Computed values

Ag<sub>2</sub>HfS<sub>3</sub> [C2/m, monoclinic] | HSE06 | computed band-gap energy 2.06 eV
Sr<sub>2</sub>HgBiAs [P2<sub>1</sub>/m, monoclinic] | HSE06 | computed band-gap energy 0.00 eV